- PbAgLu [P-62m], (10-10)-oriented surface, outermost layer a half-occupied layer of PbAgLu, subsurface Ag: DFT-r2SCAN specific surface energy 1.0 J m-2
- Cu2Si [Immm], (001)-oriented surface, outermost layer Cu, subsurface Si: DFT-r2SCAN specific surface energy 1.4 J m-2
- Ca4SiN4 [P21/c], (10-1) surface, ending in Si over N: DFT-r2SCAN specific surface energy 1.2 J m-2
- Sr2Cu2HfS5 [C2/m], (20-1) surface, ending in half a plane of HfS2 over Cu: DFT-r2SCAN specific surface energy 0.7 J m-2
- Zn4CuRhLa2 [Amm2], (010)-oriented surface, outermost layer Zn4CuRhLa2, subsurface Zn4CuRhLa2: DFT-r2SCAN specific surface energy 1.2 J m-2
- KAsO3 [P212121], (011) surface, ending in KO over KO and O: DFT-r2SCAN specific surface energy 0.3 J m-2
- CoCaSrF7 [Pnma], (100)-oriented surface, outermost layer F, subsurface CaF4: r2SCAN+U specific surface energy 0.6 J m-2
- AlCuPt2 [P4/mmm], (111)-oriented surface, outermost layer AlCuPt2, subsurface AlCuPt2: DFT-r2SCAN specific surface energy 1.7 J m-2
- Hf3ScS6 [C2/m], (131)-oriented surface, outermost layer Hf3ScS6, subsurface Hf3ScS6: DFT-r2SCAN specific surface energy 0.6 J m-2
- KHTeOF4 [P21], (10-1)-oriented surface, outermost layer 2 F, subsurface Te: DFT-r2SCAN specific surface energy 0.1 J m-2
- SnCa2Se3 [Immm], (103)-oriented surface, outermost layer SnCa2Se3, subsurface SnCa2Se3: r2SCAN+rVV10 specific surface energy 0.5 J m-2
- CoSr4O6 [R-3c], (11-20)-oriented surface, outermost layer 2 Sr, subsurface 2 O: r2SCAN+U specific surface energy 0.9 J m-2
- Ir2SrAs2 [I4/mmm], (101)-oriented surface, outermost layer As, subsurface Ir: DFT-r2SCAN specific surface energy 0.8 J m-2
- Sn2Ba [P-3m1], (01-11)-oriented surface, outermost layer Sn, subsurface Ba: DFT-r2SCAN specific surface energy 0.5 J m-2
- V3O10As [P-4m2], (001)-oriented surface, outermost layer 5 O, subsurface V: r2SCAN+rVV10 specific surface energy 0.2 J m-2
- Y3Si [Pnma], (010)-oriented surface, outermost layer Y, subsurface YSi: DFT-r2SCAN specific surface energy 1.2 J m-2
- YMg2Pt [Cmcm], (010) surface, ending in Y over 2 Mg: DFT-r2SCAN specific surface energy 1.0 J m-2
- InAgP2O7 [P21/c], (11-1)-oriented surface, outermost layer 2 O (out of 5 O), subsurface O (out of PO2), P, Ag, Ag, O, PO (out of PO2), 3 O (out of 5 O) and O: DFT-r2SCAN specific surface energy 0.8 J m-2
- Zn2LaBaGe2 [P-3m1], (10-10)-oriented surface, outermost layer ZnGe, subsurface BaLa: DFT-r2SCAN specific surface energy 1.2 J m-2
- TiW [P21/m], (001) surface, ending in Ti3W over 4 W: DFT-r2SCAN specific surface energy 2.2 J m-2
- Ti2C [R-3m], (10-14)-oriented surface, outermost layer Ti2C, subsurface Ti2C: DFT-r2SCAN specific surface energy 2.0 J m-2
- Rb3BP2 [C2/c], (001)-oriented surface, outermost layer Rb, subsurface P: r2SCAN+rVV10 specific surface energy 0.3 J m-2
- Tl3AsO4 [P63], (11-20)-oriented surface, outermost layer Tl, subsurface TlO: DFT-r2SCAN specific surface energy 0.2 J m-2
- AlCu [Pmma], (100)-oriented surface, outermost layer AlCu, subsurface AlCu: DFT-r2SCAN specific surface energy 0.9 J m-2
- BiIrO4 [P21/c], (10-1) surface, ending in 2 O over O: DFT-r2SCAN specific surface energy 1.0 J m-2
- Bi2O2Se [I4/mmm], (101)-oriented surface, outermost layer Bi, subsurface O: DFT-r2SCAN specific surface energy 0.5 J m-2
- CoB [Pnma], (100)-oriented surface, outermost layer Co, subsurface B: DFT-r2SCAN specific surface energy 3.3 J m-2
- CaIn3Bi4 [C2/m], (100) surface, ending in half a plane of Bi over CaIn3: r2SCAN+rVV10 specific surface energy 0.5 J m-2
- NiBiO3 [P-1], (-112)-oriented surface, outermost layer 2 O, subsurface 2 O and O: r2SCAN+U specific surface energy 0.9 J m-2
- L12 Rh3Zr [Pm-3m], (111)-oriented surface, outermost layer Rh3Zr, subsurface Rh3Zr: DFT-r2SCAN specific surface energy 2.3 J m-2
- NiZr2P [P21/m], (10-1)-oriented surface, outermost layer 2 Zr, subsurface NiP: DFT-r2SCAN specific surface energy 1.7 J m-2
- RhInCa2O6 [P21/c], (010)-oriented surface, outermost layer O, subsurface O and Ca: DFT-r2SCAN specific surface energy 1.3 J m-2